Within r2SCAN, the 96 O atoms in a-InGaZnO4 (low density, 5.53 g/cc) (quenched sample no. 3, free of defects) (remark: not checked against measurements; a learned potential made the glass) is found to have a mean initial-state O 1s BE shift from the all-site mean for the 3 sites with 1 In, 2 Ga and 1 Zn nearest neighbours of 0.19 eV, a mean initial-state O 1s BE shift from the all-site mean for the 8 sites with 1 In, 1 Ga and 1 Zn nearest neighbours of -0.14 eV, a mean initial-state O 1s BE shift from the all-site mean for the 6 sites with 1 In, 1 Ga and 2 Zn nearest neighbours of 0.35 eV and a mean initial-state 1s binding energy of the 3 O atoms bound to 1 In and 3 Zn minus that of all O atoms of 0.00 eV.